Relaxed structures from a DFT study of these cases:
- a Ge dangling bond (backed by two Ge and one O) with Al in place of the Ge near the interface of GeO2 on Ge(001)
- a Ge dangling bond (backed by two Ge and one O) near the interface of GeO2 on Ge(001)

They can include metastable forms and reference structures, such as a clean host or a free molecule. Learned potentials proposed many of the starting structures, and made any amorphous part.

A periodic cell (AlGe123H5O63, charge -2), relaxed in r2SCAN:
192
Lattice="11.3532 0 0 0 11.3532 0 0.4811 -0.3806 28.5721" pbc="T T T"
O 5.015 4.888 0.141
H 4.399 9.285 0.065
O 5.839 0.484 0.554
O 3.2 2.838 0.833
O 8.626 8.246 0.8
H 11.173 5.403 0.986
Ge 7.224 1.324 1.31
Ge 2.045 7.424 1.267
Ge 9.807 9.48 1.362
Ge 2.015 1.651 1.454
Ge 4.311 4.045 1.534
Ge 10.213 4.349 1.539
Ge 3.89 9.165 1.485
Ge 7.489 7.13 1.657
Ge 0.236 8.39 2.683
Ge 3.092 11.177 2.721
Ge 8.631 11.19 2.686
Ge 0.222 2.753 2.776
Ge 5.949 2.778 2.826
Ge 2.967 5.643 2.767
Ge 5.767 8.363 2.868
Ge 8.778 5.606 3.028
Ge 10.107 1.271 4.115
Ge 4.526 1.261 4.177
Ge 1.585 4.205 4.223
Ge 1.563 9.881 4.17
Ge 7.217 9.861 4.205
Ge 7.297 4.167 4.317
Ge 4.431 6.916 4.293
Ge 10.25 7.048 4.29
Ge 3.063 2.733 5.561
Ge 8.747 2.705 5.627
Ge 3.004 8.433 5.608
Ge 8.716 8.463 5.602
Ge 0.154 11.262 5.616
Ge 5.854 5.548 5.725
Ge 0.235 5.595 5.719
Ge 5.889 11.27 5.691
Ge 1.612 1.343 7
Ge 7.309 7.03 7.041
Ge 7.325 1.328 7.092
Ge 4.439 4.114 7.096
Ge 10.138 4.152 7.068
Ge 1.647 7.023 7.106
Ge 4.436 9.837 7.051
Ge 10.108 9.858 7.078
Ge 3.019 -0.076 8.443
Ge 8.723 -0.077 8.529
Ge 0.226 2.749 8.47
Ge 5.893 2.735 8.509
Ge 3.05 5.578 8.514
Ge 8.709 5.597 8.457
Ge 0.193 8.434 8.493
Ge 5.883 8.435 8.47
Ge 4.437 1.32 9.894
Ge 10.173 1.349 9.92
Ge 1.617 4.159 9.934
Ge 7.309 4.197 9.903
Ge 4.489 7.009 9.909
Ge 10.122 6.999 9.902
Ge 1.625 9.868 9.896
Ge 7.281 9.852 9.927
Ge 0.232 -0.075 11.341
Ge 5.831 -0.085 11.331
Ge 8.771 2.815 11.308
Ge 5.888 5.591 11.339
Ge 11.533 5.58 11.332
Ge 8.717 8.429 11.328
Ge 3.062 8.451 11.301
Ge 3.052 2.737 11.351
Ge 7.286 1.405 12.634
Ge 1.625 7.029 12.684
Ge 10.164 9.849 12.735
Ge 1.645 1.319 12.808
Ge 4.455 4.186 12.77
Ge 10.158 4.185 12.834
Ge 7.304 7.006 12.755
Ge 4.43 9.858 12.802
Ge 8.683 -0.017 14.006
Ge 2.979 5.604 14.137
Ge 0.293 2.775 14.247
Ge 5.928 2.774 14.151
Ge 8.753 5.679 14.221
Ge 0.241 8.405 14.151
Ge 5.883 8.432 14.169
Ge 3.009 -0.119 14.303
Ge 10.129 1.271 15.495
Ge 4.366 7.056 15.545
Ge 7.365 9.892 15.463
Ge 4.572 1.303 15.592
Ge 7.316 4.23 15.603
Ge 10.265 7.009 15.647
Ge 1.613 4.304 15.713
Ge 1.542 9.778 15.764
Ge 3.405 3.067 16.82
Ge 9.16 8.881 16.754
Ge 8.966 2.921 16.857
Ge 5.659 5.514 16.9
Ge 10.893 10.748 16.867
Ge 6.027 -0.119 16.952
Ge 3.083 8.401 17.182
Al 11.262 5.366 17.258
O 10.126 4.105 17.361
O 4.569 4.241 17.502
H 6.924 0.765 17.812
O 6.252 6.522 18.221
O 2.788 2.26 18.279
O 8.476 8.466 18.303
O 8.425 2.205 18.401
Ge 4.651 9.817 18.371
O 11.033 0.089 18.507
O 2.624 7.293 18.527
O 11.616 6.052 18.787
O 0.706 9.045 19.092
O 3.701 11.02 19.275
Ge 1.116 7.379 19.472
O 6.632 3.983 19.555
O 5.365 8.841 19.655
Ge 6.223 7.319 19.795
Ge 2.563 2.88 19.881
Ge 8.123 3.089 19.867
O 0.927 3.474 19.94
Ge 9.308 7.938 19.916
Ge 11.095 10.32 19.871
O 3.653 4.196 20.227
O 9.484 4.085 20.328
O 9.592 9.74 20.456
Ge 5.323 4.476 20.644
O 7.689 7.551 20.657
Ge 3.81 0.214 20.911
O 5.371 6.19 20.896
O 0.724 -0.231 21.089
O 2.77 1.61 21.066
Ge 10.99 3.642 21.094
O 7.857 1.967 21.174
O 1.248 7.272 21.244
O 5.446 0.701 21.324
O 10.782 2.189 22.03
O 3.398 10.261 21.98
Ge 6.368 1.971 22.08
O 5.665 3.574 22.118
O 11.317 4.864 22.273
Ge 11.506 0.666 22.462
O 5.6 8.423 22.54
Ge 0.45 6.49 22.594
O 10.259 -0.302 23.185
Ge 4.383 9.521 23.199
O 10.375 7.279 23.325
O 3.387 2.83 23.614
O 7.612 6.302 23.619
O 1.396 0.847 23.689
O 6.802 1.628 23.728
Ge 6.06 7.14 23.665
O 4.607 6.128 23.913
O 1.648 6.302 23.878
H 3.826 3.617 23.959
O 3.209 8.652 24.161
O 5.021 10.805 24.205
Ge 9.187 6.599 24.441
Ge 3.142 6.948 24.514
O 7.936 10.449 24.509
Ge 6.553 0.156 24.612
Ge 2.082 2.184 24.562
Ge 9.574 -0.27 24.779
O 0.874 3.422 24.805
O 9.934 5.14 25.078
O 6.031 8.18 25.097
H 9.589 1.074 25.48
O 10.348 9.82 25.708
O 8.748 7.587 25.842
Ge 11.195 4.262 25.917
O 2.78 1.548 26.043
O 6.46 0.681 26.288
O 3.063 6.69 26.253
Ge 7.13 7.977 26.415
O 1.677 10.223 26.457
O 10.385 2.974 26.807
O 11.793 7.754 26.921
Ge 11.518 9.477 26.918
Ge 2.676 0.154 27.069
O 0.825 5.1 27.114
O 6.465 6.585 27.234
Ge 1.708 6.616 27.382
O 6.94 9.417 27.403
O 4.221 10.76 27.434
Ge 5.972 10.899 27.508
O 8.122 4.308 27.694
Ge 9.379 3.195 28.233
Ge 6.984 5.428 28.44
O 1.831 0.637 28.526
O 8.639 1.615 28.531
O 10.905 9.937 28.498

A periodic cell (AlGe123H5O63, charge -1, net moment 1 μB), relaxed in r2SCAN:
192
Lattice="11.3532 0 0 0 11.3532 0 0.4811 -0.3806 28.5721" pbc="T T T"
O 1.335 0.98 0.001
H 4.404 9.311 0.119
O 4.985 4.881 0.155
O 5.782 0.508 0.6
O 3.171 2.844 0.84
O 8.593 8.227 0.802
H 11.125 5.4 0.953
Ge 2.044 7.428 1.263
Ge 9.787 9.461 1.333
Ge 7.184 1.333 1.353
Ge 2.005 1.655 1.493
Ge 10.185 4.351 1.55
Ge 3.876 9.169 1.535
Ge 4.274 4.052 1.557
Ge 7.466 7.129 1.701
Ge 0.229 8.397 2.673
Ge 3.106 11.198 2.741
Ge 8.628 11.192 2.676
Ge 0.207 2.77 2.788
Ge 2.942 5.661 2.791
Ge 5.921 2.801 2.855
Ge 5.763 8.388 2.894
Ge 8.771 5.614 3.048
Ge 10.09 1.281 4.118
Ge 4.504 1.287 4.208
Ge 1.569 4.22 4.242
Ge 1.55 9.9 4.165
Ge 7.217 9.878 4.217
Ge 7.281 4.184 4.334
Ge 4.421 6.929 4.305
Ge 10.238 7.075 4.293
Ge 0.151 -0.067 5.614
Ge 8.736 2.721 5.629
Ge 3.051 2.761 5.577
Ge 2.99 8.453 5.602
Ge 8.712 8.49 5.608
Ge 5.886 -0.059 5.696
Ge 0.222 5.625 5.723
Ge 5.848 5.573 5.736
Ge 1.599 1.367 7.007
Ge 7.3 7.058 7.042
Ge 4.424 9.859 7.047
Ge 7.314 1.354 7.098
Ge 4.426 4.143 7.104
Ge 10.121 4.183 7.067
Ge 1.633 7.053 7.11
Ge 10.101 9.886 7.078
Ge 3.012 -0.048 8.439
Ge 8.718 -0.048 8.523
Ge 0.218 2.784 8.462
Ge 5.885 2.769 8.507
Ge 3.042 5.615 8.508
Ge 8.697 5.636 8.457
Ge 0.19 8.477 8.492
Ge 5.875 8.46 8.463
Ge 4.434 1.346 9.888
Ge 10.157 1.391 9.905
Ge 1.612 4.19 9.923
Ge 7.287 4.241 9.897
Ge 4.472 7.045 9.898
Ge 10.116 7.04 9.896
Ge 1.611 9.914 9.898
Ge 7.273 9.88 9.915
Ge 5.832 -0.059 11.319
Ge 0.223 -0.007 11.334
Ge 3.047 2.763 11.339
Ge 8.76 2.864 11.283
Ge 5.849 5.62 11.336
Ge 11.53 5.619 11.31
Ge 3.06 8.497 11.282
Ge 8.713 8.476 11.326
Ge 7.279 1.45 12.602
Ge 1.634 7.058 12.649
Ge 7.272 7.047 12.721
Ge 10.158 9.921 12.727
Ge 1.634 1.376 12.818
Ge 4.425 4.203 12.782
Ge 10.158 4.217 12.801
Ge 4.412 9.897 12.786
Ge 8.699 0.095 14.005
Ge 5.904 2.765 14.139
Ge 2.926 5.622 14.14
Ge 8.71 5.684 14.145
Ge 0.278 8.47 14.09
Ge 5.861 8.474 14.143
Ge 3.007 -0.075 14.294
Ge 0.31 2.869 14.257
Ge 7.277 10.027 15.39
Ge 10.172 1.375 15.523
Ge 7.332 4.202 15.547
Ge 4.369 7.034 15.502
Ge 10.19 7.106 15.488
Ge 4.504 1.356 15.622
Ge 1.526 4.43 15.812
Ge 1.593 9.774 15.758
Ge 9.171 9.047 16.473
Ge 5.667 5.456 16.794
Ge 10.939 10.792 16.821
Ge 9.006 3.022 16.893
Ge 3.34 3.141 16.854
Ge 5.901 -0.144 16.975
Ge 3.014 8.237 17.178
Al 11.061 5.646 17.251
O 4.56 4.272 17.528
O 10.009 4.332 17.502
H 6.76 0.652 17.959
O 6.38 6.47 18.07
O 8.56 8.613 18.116
O 2.163 6.895 18.236
O 2.752 2.324 18.33
O 8.501 2.199 18.398
Ge 4.653 9.648 18.421
O 10.892 -0.107 18.587
O 10.826 6.789 18.86
O 1.227 9.132 19.249
O 3.796 10.923 19.319
Ge 9.349 7.847 19.433
Ge 1.09 7.418 19.523
O 6.698 3.945 19.568
O 5.668 8.754 19.611
Ge 6.381 7.157 19.662
Ge 2.602 2.94 19.941
Ge 8.19 3.052 19.878
Ge 11.341 10.2 19.896
O 1.046 3.759 20.05
O 9.537 4.082 20.319
O 3.76 4.189 20.308
O 8.056 7.071 20.279
O 10.147 9.012 20.458
Ge 5.434 4.431 20.699
Ge 3.842 0.218 20.927
O 5.549 6.169 20.858
O 2.721 1.568 21.024
Ge 11.024 3.667 21.135
O 7.926 1.928 21.184
O 1.168 7.062 21.217
O 0.703 11.003 21.229
O 5.46 0.778 21.289
O 10.85 2.118 21.858
O 3.458 10.238 21.969
Ge 6.45 1.948 22.12
O 5.789 3.573 22.184
O 11.156 4.845 22.388
Ge 11.472 0.65 22.533
O 5.681 8.426 22.567
Ge 0.449 6.413 22.713
O 10.101 -0.175 23.182
Ge 4.423 9.496 23.212
O 10.442 7.3 23.419
O 3.312 2.821 23.631
O 7.685 6.381 23.608
O 1.392 0.788 23.705
Ge 6.114 7.163 23.735
O 6.871 1.566 23.752
O 1.767 6.183 23.82
O 4.686 6.116 23.901
H 3.839 3.509 24.053
O 3.226 8.591 24.106
O 5.023 10.816 24.184
Ge 9.217 6.623 24.525
Ge 3.209 6.897 24.53
Ge 2.038 2.139 24.61
O 7.921 10.387 24.572
Ge 6.555 0.119 24.67
Ge 9.553 -0.317 24.841
O 0.729 3.284 24.763
O 9.921 5.127 25.09
O 6.038 8.195 25.157
O 10.461 9.732 25.544
H 9.58 0.974 25.632
Ge 11.146 4.187 25.929
O 8.749 7.601 25.912
O 2.741 1.521 26.081
O 3.095 6.621 26.241
O 6.44 0.673 26.322
Ge 7.127 7.987 26.498
O 1.682 10.182 26.474
O 10.305 2.932 26.819
O 0.464 7.665 26.765
Ge 11.529 9.379 26.86
O 0.864 5.001 27.04
Ge 2.649 0.119 27.119
O 6.446 6.59 27.275
Ge 1.707 6.539 27.367
O 6.96 9.447 27.446
O 4.21 10.732 27.409
Ge 5.948 10.902 27.565
O 8.093 4.326 27.709
Ge 9.325 3.19 28.264
O 10.84 9.843 28.401
O 8.568 1.619 28.548
Ge 6.954 5.424 28.489

A periodic cell (AlGe123H5O63), relaxed in r2SCAN:
192
Lattice="11.3532 0 0 0 11.3532 0 0.4811 -0.3806 28.5721" pbc="T T T"
O 4.979 4.908 0.125
H 4.367 9.316 0.071
O 5.795 0.546 0.599
O 3.161 2.869 0.824
O 8.575 8.267 0.788
H 11.124 5.457 0.985
Ge 7.198 1.375 1.339
Ge 2.034 7.462 1.291
Ge 9.76 9.511 1.311
Ge 1.98 1.688 1.462
Ge 4.275 4.073 1.524
Ge 3.868 9.208 1.495
Ge 10.178 4.396 1.551
Ge 7.45 7.157 1.669
Ge 0.199 8.441 2.656
Ge 3.063 11.221 2.724
Ge 8.612 11.224 2.673
Ge 0.19 2.798 2.776
Ge 5.915 2.829 2.835
Ge 2.945 5.674 2.771
Ge 5.738 8.402 2.875
Ge 8.745 5.647 3.039
Ge 10.077 1.312 4.108
Ge 4.494 1.306 4.177
Ge 1.553 4.249 4.223
Ge 1.527 9.923 4.159
Ge 7.191 9.905 4.196
Ge 7.262 4.213 4.322
Ge 4.4 6.955 4.295
Ge 10.22 7.101 4.277
Ge 0.124 -0.047 5.607
Ge 8.714 2.746 5.62
Ge 3.03 2.777 5.555
Ge 2.967 8.475 5.598
Ge 8.687 8.511 5.59
Ge 5.861 -0.039 5.682
Ge 0.201 5.648 5.708
Ge 5.822 5.594 5.725
Ge 1.58 1.387 6.989
Ge 7.279 7.08 7.025
Ge 4.403 9.88 7.037
Ge 7.291 1.373 7.083
Ge 4.405 4.158 7.087
Ge 10.101 4.205 7.054
Ge 1.61 7.072 7.099
Ge 10.075 9.906 7.065
Ge 2.988 -0.03 8.428
Ge 0.192 2.8 8.449
Ge 8.671 5.652 8.444
Ge 8.689 -0.032 8.512
Ge 5.859 2.781 8.496
Ge 3.013 5.622 8.496
Ge 0.157 8.489 8.482
Ge 5.852 8.479 8.452
Ge 4.408 1.362 9.879
Ge 10.131 1.406 9.892
Ge 1.586 4.2 9.914
Ge 7.262 4.256 9.884
Ge 4.45 7.056 9.882
Ge 10.086 7.054 9.887
Ge 1.583 9.93 9.882
Ge 7.248 9.895 9.907
Ge 0.194 0.003 11.324
Ge 5.804 -0.047 11.309
Ge 3.021 2.776 11.333
Ge 8.729 2.873 11.273
Ge 5.824 5.632 11.326
Ge 11.499 5.628 11.299
Ge 3.028 8.503 11.264
Ge 8.685 8.488 11.32
Ge 7.251 1.46 12.596
Ge 1.605 7.067 12.635
Ge 7.245 7.057 12.714
Ge 10.132 9.933 12.719
Ge 1.606 1.387 12.806
Ge 4.401 4.215 12.773
Ge 10.129 4.227 12.791
Ge 4.384 9.905 12.77
Ge 8.672 0.103 13.999
Ge 5.877 2.777 14.133
Ge 2.899 5.632 14.129
Ge 8.682 5.692 14.14
Ge 0.25 8.479 14.08
Ge 5.829 8.481 14.135
Ge 0.279 2.876 14.249
Ge 2.975 -0.071 14.28
Ge 7.248 10.035 15.38
Ge 10.145 1.383 15.52
Ge 7.306 4.212 15.545
Ge 4.339 7.043 15.496
Ge 10.165 7.116 15.479
Ge 4.473 1.362 15.608
Ge 1.498 4.441 15.799
Ge 1.565 9.78 15.751
Ge 9.143 9.055 16.466
Ge 3.309 3.146 16.843
Ge 5.638 5.466 16.788
Ge 10.913 10.798 16.816
Ge 8.985 3.037 16.892
Ge 5.873 -0.133 16.964
Ge 2.989 8.247 17.18
Al 11.043 5.665 17.251
O 4.537 4.272 17.51
O 9.99 4.35 17.488
H 6.738 0.675 17.934
O 6.334 6.494 18.062
O 8.54 8.62 18.109
O 2.134 6.906 18.23
O 2.72 2.337 18.321
O 8.495 2.223 18.402
Ge 4.633 9.662 18.421
O 10.881 -0.104 18.58
O 10.81 6.804 18.859
O 1.222 9.143 19.262
O 3.786 10.942 19.317
Ge 9.33 7.862 19.431
Ge 1.073 7.429 19.53
O 6.696 3.978 19.563
O 5.649 8.772 19.61
Ge 6.359 7.172 19.659
Ge 2.588 2.956 19.933
Ge 8.189 3.087 19.878
Ge 11.331 10.213 19.898
O 1.04 3.791 20.049
O 9.534 4.122 20.322
O 3.757 4.196 20.294
O 8.036 7.083 20.27
O 10.134 9.024 20.453
Ge 5.426 4.449 20.694
Ge 3.838 0.243 20.923
O 5.528 6.187 20.857
O 2.703 1.581 21.015
Ge 11.021 3.699 21.136
O 7.924 1.96 21.18
O 1.163 7.066 21.222
O 0.686 11.02 21.233
O 5.455 0.808 21.283
O 10.836 2.144 21.844
O 3.461 10.266 21.974
Ge 6.449 1.973 22.116
O 5.784 3.597 22.183
O 11.177 4.853 22.414
Ge 11.45 0.679 22.526
O 5.678 8.434 22.574
Ge 0.447 6.433 22.726
O 10.079 -0.146 23.176
Ge 4.431 9.525 23.211
O 10.43 7.323 23.41
O 3.327 2.81 23.593
O 1.335 0.841 23.735
O 6.89 1.585 23.741
O 7.682 6.395 23.655
Ge 6.112 7.187 23.759
O 1.749 6.245 23.868
O 4.676 6.151 23.949
H 3.839 3.534 23.974
O 3.232 8.64 24.123
O 5.038 10.842 24.183
Ge 9.227 6.663 24.546
Ge 2.053 2.18 24.601
Ge 3.204 6.952 24.557
O 7.933 10.407 24.61
Ge 6.569 0.147 24.667
Ge 9.569 -0.3 24.844
O 0.827 3.404 24.816
O 9.985 5.209 25.156
O 6.043 8.246 25.163
O 10.508 9.751 25.522
H 9.615 0.983 25.648
O 8.761 7.658 25.925
Ge 11.214 4.266 25.98
O 2.767 1.536 26.058
O 6.445 0.711 26.317
O 3.1 6.72 26.285
Ge 7.133 8.033 26.498
O 1.711 10.178 26.502
O 10.369 2.994 26.843
O 11.803 7.711 26.905
Ge 11.529 9.433 26.881
Ge 2.659 0.15 27.105
O 0.917 5.068 27.131
O 6.452 6.619 27.25
Ge 1.74 6.616 27.419
O 4.217 10.781 27.444
O 6.948 9.475 27.473
Ge 5.957 10.946 27.561
O 8.098 4.346 27.692
Ge 9.341 3.229 28.257
O 10.79 9.929 28.392
O 1.795 0.643 28.542
O 8.595 1.652 28.541
Ge 6.952 5.447 28.456

A periodic cell (AlGe123H5O63), relaxed in r2SCAN:
192
Lattice="11.3532 0 0 0 11.3532 0 0.4811 -0.3806 28.5721" pbc="T T T"
H 4.349 9.322 0.066
O 5.01 4.883 0.153
O 5.778 0.539 0.555
O 3.181 2.871 0.841
O 8.622 8.284 0.802
H 11.132 5.434 0.966
Ge 7.175 1.351 1.323
Ge 2.021 7.463 1.298
Ge 1.994 1.684 1.447
Ge 9.8 9.507 1.39
Ge 4.291 4.069 1.549
Ge 3.868 9.204 1.494
Ge 10.185 4.388 1.555
Ge 7.481 7.169 1.657
Ge 0.219 8.425 2.715
Ge 3.074 11.22 2.719
Ge 8.611 11.229 2.683
Ge 0.208 2.793 2.769
Ge 5.928 2.814 2.844
Ge 2.957 5.681 2.772
Ge 5.758 8.407 2.86
Ge 8.767 5.656 3.039
Ge 10.094 1.317 4.104
Ge 4.508 1.298 4.183
Ge 1.576 4.243 4.217
Ge 1.553 9.928 4.173
Ge 7.205 9.902 4.201
Ge 7.287 4.213 4.316
Ge 4.424 6.961 4.286
Ge 10.24 7.085 4.308
Ge 0.148 -0.036 5.605
Ge 3.057 2.782 5.554
Ge 8.747 2.757 5.616
Ge 3.005 8.486 5.596
Ge 8.71 8.516 5.598
Ge 5.886 -0.039 5.685
Ge 0.238 5.634 5.716
Ge 5.851 5.602 5.715
Ge 1.609 1.396 6.987
Ge 7.306 7.085 7.028
Ge 4.434 9.884 7.041
Ge 7.327 1.38 7.072
Ge 4.44 4.167 7.08
Ge 10.141 4.202 7.059
Ge 1.651 7.072 7.089
Ge 10.107 9.915 7.063
Ge 3.025 -0.017 8.42
Ge 8.718 5.662 8.433
Ge 8.733 -0.012 8.508
Ge 0.234 2.805 8.457
Ge 5.906 2.797 8.48
Ge 3.066 5.643 8.493
Ge 0.198 8.493 8.463
Ge 5.885 8.492 8.455
Ge 4.456 1.38 9.858
Ge 10.178 1.415 9.904
Ge 1.635 4.223 9.901
Ge 7.324 4.261 9.867
Ge 4.505 7.065 9.897
Ge 10.13 7.066 9.876
Ge 1.628 9.926 9.858
Ge 7.288 9.919 9.893
Ge 0.245 -0.016 11.304
Ge 5.867 -0.002 11.297
Ge 3.095 2.815 11.303
Ge 8.784 2.899 11.282
Ge 0.193 5.643 11.291
Ge 5.921 5.648 11.316
Ge 3.07 8.521 11.261
Ge 8.724 8.512 11.294
Ge 7.301 1.502 12.616
Ge 1.637 7.093 12.629
Ge 1.67 1.399 12.724
Ge 4.509 4.232 12.744
Ge 7.349 7.061 12.725
Ge 4.453 9.932 12.737
Ge 10.155 9.937 12.702
Ge 10.178 4.264 12.804
Ge 8.724 0.128 13.992
Ge 3.012 5.658 14.047
Ge 5.924 8.527 14.092
Ge 11.57 8.455 14.072
Ge 3.098 0.025 14.209
Ge 0.333 2.836 14.164
Ge 5.974 2.845 14.183
Ge 8.8 5.763 14.22
Ge 7.368 10.006 15.385
Ge 10.185 1.421 15.501
Ge 4.422 7.073 15.457
Ge 1.529 9.92 15.546
Ge 4.596 1.373 15.641
Ge 1.671 4.336 15.591
Ge 7.396 4.311 15.622
Ge 10.321 7.076 15.678
Ge 9.209 9.038 16.605
Ge 3.398 3.149 16.836
Ge 3.064 8.561 16.82
Ge 10.969 10.855 16.802
Ge 9.119 3.107 16.908
Ge 5.704 5.563 16.895
Ge 5.993 -0.144 16.974
Al 11.502 5.447 17.21
O 4.559 4.345 17.499
O 10.272 4.281 17.495
H 6.817 0.666 17.978
O 6.305 6.572 18.233
O 8.36 8.884 18.178
O 2.668 2.417 18.284
O 8.543 2.267 18.37
O 1.143 6.211 18.439
Ge 4.505 9.771 18.38
O 11.243 0.005 18.502
O 0.956 8.882 19.246
O 3.616 11.025 19.249
O 6.689 3.975 19.544
O 10.125 7.02 19.527
Ge 0.512 7.227 19.686
Ge 8.995 8.347 19.709
O 5.135 8.743 19.673
Ge 6.116 7.305 19.814
Ge 2.555 2.969 19.928
Ge 8.169 3.06 19.873
Ge 11.387 10.263 19.854
O 0.967 3.657 20.15
O 3.724 4.228 20.218
O 9.502 4.043 20.426
O 9.845 9.676 20.468
O 7.625 7.754 20.577
Ge 5.391 4.42 20.662
Ge 3.772 0.217 20.903
O 2.771 1.642 21.048
O 5.48 6.138 20.959
O 7.856 1.857 21.09
O 0.86 11.064 21.142
O 5.432 0.676 21.232
Ge 10.97 3.574 21.253
O 1.016 7.047 21.352
O 3.406 10.226 21.936
Ge 6.393 1.886 22.042
O 10.75 2.017 21.98
O 5.724 3.505 22.111
Ge 11.579 0.584 22.521
O 11.152 4.728 22.529
O 5.58 8.364 22.563
Ge 11.7 6.346 22.813
Ge 4.359 9.486 23.187
O 10.402 10.892 23.242
O 10.308 7.235 23.453
O 3.334 2.972 23.614
O 1.504 0.871 23.666
O 6.827 1.548 23.68
O 7.572 6.288 23.69
Ge 6.025 7.126 23.754
H 3.852 3.669 24.036
O 4.579 6.111 23.983
O 1.629 6.22 23.997
O 3.155 8.618 24.113
O 5.013 10.79 24.149
O 7.951 10.403 24.442
Ge 6.558 0.093 24.594
Ge 2.103 2.225 24.59
Ge 9.12 6.559 24.573
Ge 3.118 6.939 24.584
Ge 9.577 -0.312 24.778
O 0.792 3.342 24.854
O 6.002 8.216 25.141
O 9.901 5.116 25.184
H 9.572 1.087 25.36
O 10.24 9.836 25.845
O 8.692 7.57 25.944
O 2.849 1.576 26.033
Ge 11.186 4.237 25.992
O 6.471 0.641 26.256
O 3.072 6.754 26.324
O 1.616 10.308 26.403
Ge 7.073 7.991 26.488
O 10.385 2.958 26.888
O 11.8 7.78 26.906
Ge 11.515 9.503 26.952
Ge 2.665 0.183 27.057
O 0.859 5.104 27.126
O 6.384 6.596 27.271
Ge 1.693 6.643 27.427
O 4.199 10.753 27.395
O 6.912 9.436 27.459
Ge 5.943 10.919 27.518
O 8.112 4.348 27.697
Ge 9.336 3.214 28.273
O 1.827 0.671 28.511
O 8.58 1.641 28.543
Ge 6.961 5.444 28.459
O 10.994 9.946 28.565
